Computed values

At the an optimally tuned hybrid with spin-orbit coupling level, ordered Mg$_{0.8}$Cd$_{0.2}$Te (I$\bar{4}$) shows a calculated VBM–CBM gap of 3.68 eV.

According to LDA, AuScHf$_{2}$N$_{2}$ (P6$_{3}$/mmc) has a calculated VBM–CBM gap of 0.00 eV.

According to HSE06, ordered Li$_{4}$Mg$_{1.5}$Zn$_{1.5}$S$_{5}$ (Pmm2) has a calculated VBM–CBM gap of 3.95 eV.

At the G0W0 with spin-orbit coupling level, Cs$_{7}$Ca$_{2}$H$_{11}$ (I4/mmm) shows a calculated VBM–CBM gap of 4.86 eV.